Computed values

[DFT (r2SCAN)] Y4SiAs2Se in I-4m2: heat of formation = -1.7 eV per atom